Calculations on B$_{i}$ in takedaite (tricalcium borate) with HSE06 hybrid DFT (remark: further charges may be stable) yield a transition level below conduction band (+3/+1) of 4.36 eV, a transition level below conduction band (+1/0) of 1.75 eV and a transition level below conduction band (0/-1) of 1.53 eV.
With r2SCAN with HSE06 band edges, we obtain for Vac$_{La}$ in hexagonal lanthanum sesquioxide [P-3m1] (remark: further charges may be stable) a transition level below conduction band (-1/-3) of 3.93 eV.
With r2SCAN with HSE06 band edges, we obtain for Si$_{Ga}$ in Ba$_2$InGaO$_5$ [Imma] a transition level below conduction band (+1/0) of 0.02 eV.
With HSE06 hybrid DFT, we obtain for Sb$_{Si}$ in 3C-carborundum (remark: further charges may be stable) a transition level below conduction band (+1/0) of 0.04 eV.